| formula | symmetry | system | functional | remark | result |
|---|---|---|---|---|---|
| YNi2Si2 | #139 | - | PBEsol | - | lowest q = 0 optical phonon frequency ν_opt (minus sign if imaginary) 140.6 cm⁻¹ |
| ordered EuS0.25Se0.5Te0.25 | #65 | - | HSE06 | doubtful | computed energy gap 0.9 eV |
| ordered Ba0.5Sr0.25Ca0.25S | #10 | - | PET-OMAD-S (machine-learned potential) | - | heat of formation -2.1 eV atom⁻¹ |
| V4NbC4 | I4/m | - | r2SCAN | - | heat of formation -0.6 eV atom⁻¹ |
| SrGaSi | #187 | - | GAM | - | cell volume per atom 24 Å³ per atom |
| VW2 | #12 | - | r2SCAN | - | average W-site bond length (8 nearest neighbors) 2.691 angstrom |
| Cu4TiTeS3 | Cm | - | PET-OMAD-S (machine-learned potential) | - | bulk modulus B_0 78 GPa |
| PtNO2F6 | #65 | at 6 GPa | rVV10 | - | mean density of states in a window of roughly ±0.2 eV centred on E_F 0.619 states/eV per atom; spin polarization near the Fermi level -68.81 %; largest on-site spin moment 0.389 μ_B |
| Ga4NSb3 | #25 | - | r2SCAN | - | cell volume per atom 24 Å³ per atom |
| Ga7P3As3Sb | R3m | -1.2% uniaxial strain along [0001] | r2SCAN | - | ⟨ε_⊥⟩ 0.223 % |
| CsLi2Sb | #59 | - | PBEsol | - | shear modulus (VRH average) 10.35 GPa; Hill-averaged Young's modulus 25.78 GPa; Poisson's ratio (Hill) 0.245; polycrystalline longitudinal sound velocity 2.909 km s⁻¹; polycrystalline transverse sound velocity 1.691 km s⁻¹ |
| KSbF6 | #225 | - | WC | - | computed energy gap 5.4 eV |